* Pd(111) surface carrying 5.1 adsorbed fluorine atoms per nm², with no termination before adsorption, removal of one surface atom as Pd(g), surface unit cell of 0.79 nm²: r²SCAN+rVV10 (remark: not checked against measurements; an upper bound; its electronic state is in doubt; r2SCAN+rVV10's magnetism here may be an artefact) energy required for removal at the least strongly held site found, any ligands being taken from the surface 5.07 eV
* Ir(100) surface carrying 10.2 adsorbed oxygen atoms per nm², with no termination before adsorption, removal of one surface atom as Ir(g), surface unit cell of 1.18 nm²: rev-vdW-DF2//r²SCAN+rVV10 (remark: not checked against measurements; a rebuilt layer, which a real surface needn't reach; an upper bound) energy required for removal at the least strongly held site found, any ligands being taken from the surface 8.66 eV
* initially bare 4H-SiC(11-20), after adsorbing 3.7 Br per nm², removal of one surface atom as SiBr(g), 1.07 nm² cell: rev-vdW-DF2//r²SCAN+rVV10 (remark: not checked against measurements; an upper bound) energy required for removal at the least strongly held site found, any ligands being taken from the surface 4.56 eV
* rearranged form of amorphous Al2O3 with OH, after adsorbing 3.6 HF per nm², removal of one surface atom as AlF3(g), 1.11 nm² cell: r²SCAN+rVV10 (remark: not checked against measurements; a rebuilt layer, which a real surface needn't reach; an upper bound; one patch of a glass that a learned potential made) energy required for removal at the least strongly held site found, any ligands being taken from the surface 4.53 eV
* hydroxylated MgO(111), with 13.1 bridging OH per nm², after adsorbing 2.2 HCl per nm², removal of one surface atom as MgCl2(g), 0.92 nm² cell: r²SCAN+rVV10 (remark: not checked against measurements; an upper bound) energy required for removal at the least strongly held site found, any ligands being taken from the surface 5.04 eV
* Br-covered InP(110) at a coverage of 4.1 Br atoms/nm², starting from the clean surface, removal of one surface atom as InBr3(g), surface unit cell of 1.47 nm²: HSE06//r²SCAN+rVV10 (remark: not checked against measurements; a rebuilt layer, which a real surface needn't reach; an upper bound) energy required for removal at the least strongly held site found, any ligands being taken from the surface 3.01 eV
* Si(111) surface, reconstructed (2×2) with adatoms and rest atoms and initially bare, after adsorbing 5.9 HF per square nanometre, removal of one surface atom as SiF2(g), surface unit cell of 1.53 nm²: RPBE//r²SCAN+rVV10 (remark: not checked against measurements; a rebuilt layer, which a real surface needn't reach; an upper bound) energy required for removal at the least strongly held site found, any ligands being taken from the surface 1.59 eV
* Au(111) surface carrying 13.7 adsorbed oxygen atoms per nm², with no termination before adsorption, removal of one surface atom as AuO(g), surface unit cell of 0.87 nm²: rev-vdW-DF2//r²SCAN+rVV10 (remark: not checked against measurements; a rebuilt layer, which a real surface needn't reach; an upper bound) energy required for removal at the least strongly held site found, any ligands being taken from the surface 4.60 eV
* initially bare diamond(100), with symmetric dimers (2×1), after adsorbing 19.8 Cl per nm², removal of one surface atom as CCl2(g), 1.01 nm² cell: RPBE//r²SCAN+rVV10 (remark: not checked against measurements; a rebuilt layer, which a real surface needn't reach; an upper bound; r2SCAN+rVV10's magnetism here may be an artefact) energy required for removal at the least strongly held site found, any ligands being taken from the surface 2.40 eV
* Mo(100) surface carrying 10.1 adsorbed bromine atoms per nm², with no termination before adsorption, removal of one surface atom as Mo(g), surface unit cell of 0.79 nm²: r²SCAN+rVV10 (remark: not checked against measurements; an upper bound; r2SCAN+rVV10's magnetism here may be an artefact) energy required for removal at the least strongly held site found, any ligands being taken from the surface 6.04 eV
* Ag(111) surface carrying 1.2 adsorbed bromine atoms per nm², with no termination before adsorption, removal of one surface atom as AgBr(g), surface unit cell of 0.86 nm²: r²SCAN+rVV10 (remark: not checked against measurements; an upper bound) energy required for removal at the least strongly held site found, any ligands being taken from the surface 3.96 eV
* GaN(0001) with 75% of the surface Ga atoms terminated by OH and 25% by H<sub>2</sub>O, after replacement of 8.6 OH/nm² with Br, removal of one surface atom as GaBr3(g), surface unit cell of 1.05 nm²: RPBE//r²SCAN+rVV10 (remark: not checked against measurements; a rebuilt layer, which a real surface needn't reach; an upper bound; the polar slab has an unscreened field; the starting surface has a lower form) energy required for removal at the least strongly held site found, any ligands being taken from the surface 0.59 eV